1. In3As2Sb in P63mc, Si substituting for As (site 1 of 2), 1 in 12: r2SCAN+D3(BJ) theoretical E_gap (HOMO-LUMO) 0.000 eV